m-hafnium oxide, La–Ta complex (La_Hf–Ta_Hf), charge +1, spin 1/2, about C1 symmetry, nucleus: Hf with 7 O at 2.00 to 2.42 Å, 2.09 Å from the atom with the most spin by r2SCAN on HSE06 geometries -> spin-up minus spin-down electron count in the atom's Voronoi cell -0.012 electrons
m-zirconia, Nb–Sr complex (Nb_Zr–Sr_Zr), charge 0, spin 1/2, about C1 symmetry, nucleus: Zr with 7 O at 2.04 to 2.32 Å, 3.91 Å from the atom with the most spin by DFT-HSE06 (remark: this charge is never the stable one) -> spin-up minus spin-down electron count in the atom's Voronoi cell 0.006 electrons, l = 0 projected spin population in the atom's PAW sphere 0.001 electrons, atomic p spin population ρp (PAW sphere) 0.002 electrons, d-orbital spin population in the atom's PAW sphere 0.002 electrons
anatase (titanium dioxide), vanadium replacing Ti, charge -1, spin 1, about C2v symmetry, nucleus: Ti with 6 O at 1.88 to 1.99 Å, 3.75 Å from the atom with the most spin, mean of 2 alike by DFT-HSE06 -> spin-up minus spin-down electron count in the atom's Voronoi cell 0.013 electrons, d-orbital spin population in the atom's PAW sphere 0.013 electrons
4H-silicon carbide (P6_3mc), S–Ti complex (S_C–Ti_Si), 4H polytype, charge +1, spin 1/2, on the quasi-cubic site of C and the quasi-cubic site of Si, about Cs symmetry, nucleus: Si with 4 C at 1.84 to 1.94 Å, 2.7 Å from the atom with the most spin, mean of 2 alike by r2SCAN on HSE06 geometries (remark: not fully relaxed) -> spin-up minus spin-down electron count in the atom's Voronoi cell 0.020 electrons
zircon-type hafnium silicate, P–Si complex (P_Si–Si_Hf), charge 0, spin 1/2, about C1 symmetry, nucleus: P with 4 O at 1.50 to 1.57 Å, part of the defect, 3.39 Å from the atom with the most spin by DFT-HSE06 -> spin-up minus spin-down electron count in the atom's Voronoi cell 0.002 electrons, atomic p spin population ρp (PAW sphere) 0.001 electrons, d-orbital spin population in the atom's PAW sphere 0.001 electrons
wurtzite AlN (P63mc), Hg on Al's site, charge +1, spin 1, about Cs symmetry, nucleus: Al with 4 N at 1.87 to 1.89 Å, 1.89 Å from the atom with the most spin, mean of 2 alike by DFT-HSE06 -> spin-up minus spin-down electron count in the atom's Voronoi cell -0.002 electrons, l = 0 projected spin population in the atom's PAW sphere -0.003 electrons, atomic p spin population ρp (PAW sphere) -0.004 electrons, d-orbital spin population in the atom's PAW sphere 0.004 electrons
diamond cubic silicon, Zn–Cr complex (Zn_Si–Cr_i), charge -1, spin 5/2, about C3v symmetry, nucleus: Si with 4 Si at 2.32 to 2.36 Å, 4.83 Å from the atom with the most spin, mean of 3 alike by PBEsol on HSE06 geometries -> spin-up minus spin-down electron count in the atom's Voronoi cell 0.036 electrons
A-type lanthanum oxide, C replacing O, charge 0, spin 1, on the O site with 6 La at a mean 2.73 Å, about C2h symmetry, nucleus: La with 6 O at 2.34 to 2.74 Å and 1 C at 2.80 Å, 2.8 Å from the atom with the most spin, mean of 2 alike by PBEsol on HSE06 geometries -> spin-up minus spin-down electron count in the atom's Voronoi cell 0.024 electrons
HfZrO4 (Pc), S on O's site, polar orthorhombic phase, Hf and Zr in alternate (001) planes, charge -1, spin 1/2, on the O site with 1 Hf and 2 Zr at a mean 2.11 Å, about C1 symmetry, nucleus: Hf with 7 O at 2.03 to 2.27 Å, 3.42 Å from the atom with the most spin by r2SCAN on HSE06 geometries -> spin-up minus spin-down electron count in the atom's Voronoi cell 0.011 electrons
C (Fd-3m), Hf on C's site, charge +1, spin 1/2, about Cs symmetry, nucleus: C with 4 C at 1.51 to 1.55 Å, 2.19 Å from the atom with the most spin, mean of 2 alike by r2SCAN on HSE06 geometries -> spin-up minus spin-down electron count in the atom's Voronoi cell 0.014 electrons
zinc-blende GeSi, Mn replacing Si, an ordered alloy, charge -2, spin 5/2, about Td symmetry, nucleus: Ge with 4 Si at 2.39 to 2.41 Å, 6.06 Å from the atom with the most spin, mean of 12 alike by r2SCAN on HSE06 geometries (remark: a mean over unlike nuclei or directions) -> spin-up minus spin-down electron count in the atom's Voronoi cell 0.010 electrons
α-alumina (R-3c), Hf–vacancy complex (Hf_Al–V_O), charge 0, spin 1/2, about C1 symmetry, nucleus: Hf with 5 O at 2.02 to 2.34 Å, part of the defect and with the most spin by PBEsol on HSE06 geometries -> spin-up minus spin-down electron count in the atom's Voronoi cell 0.492 electrons
zinc-blende GaAs (F-43m), interstitial W, charge +1, spin 1/2, about C3v symmetry, nucleus: Ga with 4 As at 2.44 to 2.46 Å, 4.73 Å from the atom with the most spin, mean of 3 alike by r2SCAN on HSE06 geometries -> spin-up minus spin-down electron count in the atom's Voronoi cell 0.004 electrons
rutile tin dioxide (P4_2/mnm), In replacing Sn, charge 0, spin 1/2, about Cs symmetry, nucleus: Sn with 6 O at 1.99 to 2.15 Å, 2.15 Å from the atom with the most spin by DFT-HSE06 -> spin-up minus spin-down electron count in the atom's Voronoi cell -0.006 electrons, l = 0 projected spin population in the atom's PAW sphere -0.003 electrons, atomic p spin population ρp (PAW sphere) -0.006 electrons, d-orbital spin population in the atom's PAW sphere -0.003 electrons, f-electron spin density integrated over the atomic PAW sphere 0.001 electrons
diamond-cubic germanium (Fd-3m), S–Si complex (S_Ge–Si_Ge), at the measured lattice, charge +1, spin 1/2, about Cs symmetry, nucleus: Ge with 4 Ge at 2.44 to 2.45 Å, 6.09 Å from the atom with the most spin, mean of 2 alike by r2SCAN on HSE06 geometries -> spin-up minus spin-down electron count in the atom's Voronoi cell 0.023 electrons
zinc-blende gallium phosphide, O–S complex (O_P–S_P), charge +1, spin 1/2, about Cs symmetry, nucleus: P with 4 Ga at 2.34 to 2.37 Å, 6.03 Å from the atom with the most spin by DD-PBE0 on HSE06 geometries (remark: this charge is never the stable one) -> spin-up minus spin-down electron count in the atom's Voronoi cell 0.012 electrons
quartz-type germanium dioxide, Y–H complex (Y_Ge–H_i), charge +1, spin 1/2, about C1 symmetry, nucleus: Y with 7 O at 2.01 to 3.03 Å, part of the defect, 3.03 Å from the atom with the most spin by DFT-HSE06 (remark: a lower, rearranged state exists) -> spin-up minus spin-down electron count in the atom's Voronoi cell -0.002 electrons, atomic p spin population ρp (PAW sphere) -0.001 electrons, d-orbital spin population in the atom's PAW sphere -0.002 electrons
cubic yttrium oxide (Ia-3), Zn replacing Y, charge +2, spin 3/2, on the Y site with 6 O at a mean 2.28 Å, about C3 symmetry, nucleus: Y with 6 O at 2.21 to 2.36 Å, 2.31 Å from the atom with the most spin, mean of 3 alike by DD-PBE0 on HSE06 geometries (remark: a lower, rearranged state exists; the ground state is unsure) -> spin-up minus spin-down electron count in the atom's Voronoi cell -0.008 electrons
tetragonal strontium titanate (I4/mcm), vanadium replacing Ti, charge 0, spin 1/2, about C1 symmetry, nucleus: V with 6 O at 1.75 to 2.02 Å, part of the defect and with the most spin by DD-PBE0 on HSE06 geometries (remark: some of the distortion may be the host's own) -> spin-up minus spin-down electron count in the atom's Voronoi cell 0.916 electrons
beta-Ga2O3 (C2/m), Sr on Ga's site, charge +2, spin 3/2, on the Ga site with 6 O at a mean 2.00 Å, about Cs symmetry, nucleus: Ga with 4 O at 1.81 to 1.87 Å, 3.89 Å from the atom with the most spin, mean of 2 alike by r2SCAN on HSE06 geometries (remark: a lower, rearranged state exists; a state with opposed spins is lower; the ground state is unsure) -> spin-up minus spin-down electron count in the atom's Voronoi cell -0.004 electrons
rock-salt magnesium oxide, F–N complex (F_O–N_O), charge +1, spin 1/2, about C2 symmetry, nucleus: Mg with 4 O at 2.02 to 2.10 Å, 1 N at 2.10 Å and 1 F at 2.25 Å, 2.1 Å from the atom with the most spin, mean of 2 alike by DFT-HSE06 -> spin-up minus spin-down electron count in the atom's Voronoi cell 0.000 electrons, l = 0 projected spin population in the atom's PAW sphere -0.001 electrons, atomic p spin population ρp (PAW sphere) -0.001 electrons
wurtzite gallium nitride (P6_3mc), Pd replacing Ga, charge -1, spin 1, about Cs symmetry, nucleus: Pd with 4 N at 2.14 to 2.16 Å, part of the defect and with the most spin by r2SCAN on HSE06 geometries -> spin-up minus spin-down electron count in the atom's Voronoi cell 1.128 electrons
β-silicon nitride, Hf–Si complex (Hf_Si–Si_N), charge 0, spin 1/2, on the N site with 3 Si at a mean 1.74 Å, about C1 symmetry, nucleus: Si with 4 N at 1.71 to 1.73 Å, 5.14 Å from the atom with the most spin by DD-PBE0 on HSE06 geometries -> spin-up minus spin-down electron count in the atom's Voronoi cell 0.004 electrons
bixbyite In2O3 (Ia-3), Cd on In's site, charge 0, spin 1/2, on the In site with 6 O at a mean 2.19 Å, about C2 symmetry, nucleus: Cd with 6 O at 2.14 to 2.35 Å, part of the defect, 2.14 Å from the atom with the most spin by DFT-HSE06 -> spin-up minus spin-down electron count in the atom's Voronoi cell 0.089 electrons, l = 0 projected spin population in the atom's PAW sphere -0.026 electrons, atomic p spin population ρp (PAW sphere) -0.020 electrons, d-orbital spin population in the atom's PAW sphere 0.129 electrons, f-electron spin density integrated over the atomic PAW sphere 0.001 electrons